crystal; space group; system; method; remark; result
adsorbate-free Cu(111); -; C atom (bonded to 2 H, C and S) of intact adsorbed HexSH, adsorbed at a surface density of 0.67 × 10¹⁴ per cm²; r2SCAN+rVV10; -; "bond length C-H 1.09 Å; bond length C-C 1.52 Å; bond length C-S 1.84 Å; height above the adsorbate-free surface's top heavy atom 3.5 Å"
bare (101)-oriented anatase TiO2 substrate; -; ordered monolayer of the phosphonic acid C11H23O3P (R-PO(OH)2 → RPO3H* + H*, R = undec-10-enyl, H* on a surface anion), Γ = 5.17 molecules nm⁻², 2/cell; BEEF-vdW on rev-vdW-DF2 geometries; "not checked against measurements; protons moved, so the layer isn't quite the equation's product"; reaction energy per molecule (from the uncoated surface and the gas, negative if favourable) -1.89 eV
O loss from MoOCl4* to give MoCl4* and O* on the Si-terminated (112) facet of tetragonal-phase MoSi2 already carrying 7.3 H adatoms per nm²; -; periodic surface cell of 1.24 square nanometres; harmonic transition-state theory on r2SCAN+rVV10//rev-vdW-DF2; "the same calculation in rev-vdW-DF2 missed its lab check on clean surfaces' barriers; the layer rearranges into a higher form than its reference, and a lower one may exist; the barrier may be too high, as the path starts above the reactants' lowest state; the surface itself rearranges; may be too fast, as any rise to the separated fragments isn't counted"; "log10 of the forward rate constant in s⁻¹ (200 °C) 1.3; log10 of the forward rate constant in s⁻¹ (300 °C) 3.2; log10 of the forward rate constant in s⁻¹ (400 °C) 4.5"
SiO2(101) (α-cristobalite, 4.9 single silanols/nm²); -; "band of the antisymmetric C-H stretch of CH3 bonded to N (the highest in wavenumber of 3 such; 3 modes per cell) at the reacting site after the step Hf-O-H* + SiH(NMe2)3 → Hf-O-SiH(NMe2)2* + HNMe2 (earlier: HfCl4 binds at O-H and loses Cl as HCl, then H2O replaces the grafted group's Cl with OH, releasing HCl (three times)), slab model with a cell area of 1.6 nm²"; rev-vdW-DF2; "not checked against measurements; the product may have lower forms"; infrared intensity (per cell, field normal to the surface) 3.4 km/mol
vacancy on the Si site near the SiO2-on-4H-SiC(11-20) interface; -; site coordinated to 4 C in the 4H-SiC layer, at a distance of 3.8 Å from interface 1; HSE06; one site in one model; "net spin moment (charge state -2) 2 μB; shortest distance across the vacancy, C-C (charge state -2) 3.31 Å; largest Hirshfeld spin of one atom, on C (charge state -2) 0.54 μB"
fluorinated monoclinic HfO2(-111) with 18.3 × 10¹⁴ F atoms/cm²; -; one impact of a neutral 5 eV Cl atom, normal incidence, aimed 0.1 Å from the highest Hf atom, on a line passing 0.54 Å from an F 1.8 Å above the top and 0.10 Å from an Hf at the top, slab at 0 K, at the moment of greatest force on the projectile; r2SCAN molecular dynamics; one trajectory, not a mean; "force on the projectile 8.7 eV/Å; distance from the projectile to the nearest F atom 1.75 Å; depth of the projectile (below the host's highest atom, negative above it) -3.27 Å"
amorphous In-Ga-Zn oxide (In:Ga:Zn = 3:1:2); -; "Zn atom (bonded to 4 O; 3.64 Å from the defect) at an O vacancy (charge +2; the missing O was bonded to 2 In, 1 Ga and 1 Zn; nearest metals In at 2.0 Å, Ga at 2.1 Å, In at 2.6 Å, Zn at 2.8 Å and Zn at 3.2 Å)"; r2SCAN; "such values missed their lab check; a learned potential made the glass; includes a lasting rearrangement of the glass; the sign means little, as η is near 1"; "quadrupole coupling C_Q of ⁶⁷Zn 26.9 MHz; field-gradient asymmetry η 0.99"
NbAs; I4_1md, no. 109; freestanding (100) thin film (t = 0.69 nm), 4 atomic layers thick, top surface covered by an ordered chlorine overlayer at 2.4 atoms nm⁻²; PBEsol on rescaled r2SCAN geometries; this method missed its lab check on elements' work functions; work function (mean of the top and bottom faces) 4.50 eV
vitreous InGaZnO4; -; reaction Ga-O + NH3 → Ga-NH2 + H-O of one molecule with one Ga-O bond, at a representative 1.84 Å Ga–O bond, with the attacked Ga coordinated by 4 O, and the leaving O by 2 Ga and 1 Zn at 111° and 113° to that bond; rev-vdW-DF2 on r2SCAN+rVV10 geometries; "barely checked against measurements; a learned potential made the glass; other bonds change too; probably about 0.2 eV too low, to judge by coupled cluster on molecules; the search is unsure in glasses with a metal; includes the molecule's move from another atom, where it may react more easily; the attacked bond doesn't fully break"; activation barrier (from the molecule's lowest state beside the bond) 1.56 eV
gaseous RuMe(CO); -; name: carbonyl(methyl)ruthenium; binary-encounter-Bethe (BEB) theory on G0W0 levels//ωB97X-D3(BJ); not checked against measurements; "peak total electron-impact ionization cross section 14.2 Å²; electron energy at the peak of the ionization cross section 74 eV"
Ti36Si24C40 in amorphous form; -; formed by rapid cooling of the melt; PBEsol; "some light atoms bonded to each other; not fully relaxed; a learned potential made the glass"; "typical distance from Si to the nearest Si 2.43 Å; typical distance from Si to the nearest Ti 2.57 Å; typical distance from Si to the nearest C 1.91 Å; typical distance from Ti to the nearest Ti 2.86 Å; typical distance from Ti to the nearest C 2.08 Å; typical distance from C to the nearest C 1.46 Å"
five-coordinate site of GaF3(01-12); -; ligand transfer F* + BBr3 → Br* + BFBr2, which hands Br to a top Ga atom (originally bonded to 5 F), in-plane supercell area: 2.01 nm2; transition-state theory on HSE06-D3(BJ)//r2SCAN+rVV10; "r2SCAN+rVV10 missed its lab check on barriers; a lower path may exist; the products lie above the transition state; the saddle may be that of another motion"; "log10 of the rate constant of crossing the barrier in s⁻¹ (from the adsorbed state, 150 °C) 10.8; log10 of the rate constant of crossing the barrier in s⁻¹ (from the adsorbed state, 250 °C) 11.2; log10 of the rate constant of crossing the barrier in s⁻¹ (from the adsorbed state, 350 °C) 11.5"